Calculated properties

Crystal & Symmetry & Method & Heat of formation [eV atom⁻¹] \\
\hline
K2Ce(PO4)2 & I41/amd & vdW-DF-cx & -2.64 \\